DFT results

## (001) CrV₃W surface (space group #12), 17.5 Å thick layer
PBEsol results
electronic DOS in a window of about ±0.2 eV centered on the Fermi energy: 1.001 states/eV per atom

## (010) Ag₂SiTe₃ surface (space group #9), 13.3 Å thick layer
r2SCAN results
surface energy σ: 0.27 J/m^2

## Ni₂SbSn (space group #59)
PBEsol results
lowest zone-center optical phonon frequency (negative if imaginary): 73.61 1/cm

## AgAuLaPd (space group #160), neutral missing palladium atom (v_Pd), 32-atom host supercell
PBEsol results
electronic DOS in a window of about ±0.4 eV centered on the Fermi energy: 0.441 states/eV per atom

## Mg₄RbSb₃ (space group #166), neutral missing antimony atom (v_Sb) (8-fold site), 32-site supercell, all Δμ = 0 relative to the elemental phases
PET-OMat-S (machine-learned potential) results
energy of formation: 2.59 eV

## Ge₂Si₃ (space group #80), neutral lithium interstitial (Liᵢ), germanium-rich, 40 atoms/cell
LDA results
remark: doubtful: it includes the strain energy of another functional's geometry
energy of formation: 0.04 eV

## Bi₂La₃Te (space group #71)
MGGAC results
electronic DOS in a window of about ±0.4 eV centered on the Fermi energy: 0.381 states/eV per atom

## Si₅Sn (space group #36), neutral missing silicon atom (v_Si) (site 3 of 5), 36-atom host supercell
r2SCAN results
remark: doubtful: a label or description may not fit the structure that was computed
average nearest-neighbor outward relaxation at the defect site: -0.583 Å
greatest distance moved by any host atom: 2.103 Å

## Co₆Fe₂NiY₃ (space group #12)
PBEsol results
remark: doubtful: it relaxed to a cell whose proportions differ from the given one's by over 8%
electronic DOS in a window of about ±0.4 eV centered on the Fermi energy: 1.270 states/eV per atom
near-EF spin polarization: -44.15 %
largest single-site spin moment (m_max): 2.362 μ_B

## Al₄As₄InP (space group #44), neutral antisite phosphorus on the indium sublattice (P_In), 50-site supercell, all Δμ = 0 relative to the elemental phases
BEEF-vdW results
remark: doubtful: it includes the strain energy of another functional's geometry
energy of formation: 1.86 eV

## InSbSe₃ (space group #36)
PET-MAD-S 1.6+D3(BJ) (machine-learned potential) results
lowest zone-center optical phonon frequency (negative if imaginary): 22.10 1/cm

## BaAu2In (space group R-3m), Sr substituting for Ba, 1 in 8
optB88-vdW results
remark: doubtful: it includes the strain energy of another functional's geometry
ΔE_sub: 0.07 eV

## Zr4S7Se (space group Cm)
rVV10 results
K0: 38 GPa

## S₄Se₄VW₃ (space group #156), neutral missing sulfur atom (Va_S) (site 1 of 4), 36-atom host supercell
HSE06+D3(BJ) results
electronic DOS in a window of about ±0.4 eV centered on the Fermi energy: 0.043 states/eV per atom
near-EF spin polarization: 21.67 %
total magnetic moment per cell: 3.04 μ_B
largest single-site spin moment (m_max): 1.132 μ_B

## O₆VY₃ (space group #148), chlorine dopant on an oxygen site (Cl_O) (site 2 of 2), 1 of 24 replaced
r²SCAN+D3(BJ)-ATM results
total magnetic moment per cell: 9 μ_B
largest single-site spin moment (m_max): 2.187 μ_B

## ruthenium oxide (space group #136), phosphorus dopant on a ruthenium site (P_Ru), 25% P doping
r2SCAN results
unit cell dimension a: 4.610 Å
c-axis length: 2.858 Å
⟨dNN⟩ (dopant site, 6-fold coordination): 1.823 Å